PBE0-D3(BJ)//ωB97X-D3(BJ) predicts that the gas-phase dissociative electron attachment e⁻ + Mg(EtCp)F → Mg(EtCp) + F⁻ (remark: not checked against measurements) has a thermochemical reaction threshold ΔE(0 K) of 2.65 eV.
CCSD(T)//ωB97X-D3(BJ) gives the gas-phase ion-pair formation e⁻ + SiF3(StBu) → SiF3⁻ + StBu⁺ (rearranged) + e⁻ (remark: not checked against measurements) a thermochemical reaction threshold ΔE(0 K) of 8.16 eV.
PBE0-D3(BJ)//ωB97X-D3(BJ) gives the gas-phase dissociative electron attachment e⁻ + Sc(NHMe)3 → Sc(NHMe)2 + NHMe⁻ (remark: not checked against measurements) a thermochemical reaction threshold ΔE(0 K) of 3.57 eV.